LDA (VWN) gives cubic Ta6GaPb (Pm-3, No. 200) a density of states within about 0.2 eV of the Fermi level of 1.422 states/eV per atom. DFT (PBE) predicts that rhombohedral MgCdTi2O6 (R3, No. 146) (+1.2% uniaxial strain along [1-100]) (remark: doubtful) has an electron effective mass of 2.72 m_e. r2SCAN meta-GGA predicts that tetragonal Pb2SnZrO6 (P4/mmm, No. 123) has an electron effective mass of 0.29 m_e. WC predicts that Na2CdSiO4 (C2221) (remark: doubtful: it includes the strain energy of another functional's geometry) has a formation energy of -2.03 eV/atom.